First-principles data

| Formula | Space group | Theory | Remark | Maximum zone-center phonon frequency (no LO-TO splitting) [cm⁻¹] |
|---|---|---|---|---|
| SrLi<sub>2</sub>Au<sub>2</sub>Al<sub>2</sub> | R-3m | HSE | without LO-TO splitting | 349 |